Calculated properties

B2GP-PLYP-D3(BJ)//ωB97X-D3(BJ) predicts that the gas-phase dissociative ionization e⁻ + YCl2(NHMe) → YCl(NHMe) + Cl⁺ + 2 e⁻ (remark: not checked against measurements) has a thermochemical reaction threshold ΔE(0 K) of 18.24 eV.
r2SCAN-D4//ωB97X-D3(BJ) gives the gas-phase DEA reaction GeBr₄ + e⁻ → GeBr₃⁻ + Br (remark: not checked against measurements) a thermochemical reaction threshold ΔE(0 K) of -0.72 eV.
B2GP-PLYP-D3(BJ)//ωB97X-D3(BJ) predicts that the gas-phase dissociative electron attachment e⁻ + Se(SiMe3)Cl → SeCl + SiMe3⁻ (remark: not checked against measurements) has a thermochemical reaction threshold ΔE(0 K) of 2.61 eV.
B2GP-PLYP-D3(BJ)//ωB97X-D3(BJ) predicts that the gas-phase dissociative ionization e⁻ + InCl2(AsH3) → InCl(AsH3) + Cl⁺ + 2 e⁻ (remark: not checked against measurements) has a thermochemical reaction threshold ΔE(0 K) of 14.85 eV.
r2SCAN-D4//ωB97X-D3(BJ) gives the gas-phase ion-pair formation e⁻ + AsH(CF3) → AsH⁺ + CF3⁻ + e⁻ (remark: not checked against measurements) a thermochemical reaction threshold ΔE(0 K) of 10.69 eV.
CCSD(T)//ωB97X-D3(BJ) gives dissociative electron attachment to gas-phase CF₃CHFCHF₂ forming CHF₂⁻ and CF₃CHF (parent molecule: 1,1,1,2,3,3-hexafluoropropane) (remark: not checked against measurements) a thermochemical reaction threshold ΔE(0 K) of 3.24 eV.
r2SCAN-D4//ωB97X-D3(BJ) predicts that the electron-induced heterolytic cleavage CH₃Cl → CH₃⁺ + Cl⁻ in the gas phase (remark: not checked against measurements) has a thermochemical reaction threshold ΔE(0 K) of 9.97 eV.
PBE0-D3(BJ)//ωB97X-D3(BJ) gives the gas-phase dissociative ionization e⁻ + CHI3 → CHI2⁺ + I + 2 e⁻ a thermochemical reaction threshold ΔE(0 K) of 9.66 eV.